First-principles data

Na2GaPuBr6 (R3, No. 146) was studied in r2SCAN+rVV10, where its electron band mass equals 37.00 m_e. Within r2SCAN+rVV10, KLiBaCl4 (P2_1/m, No. 11) is found to have an electron band mass of 0.55 m_e.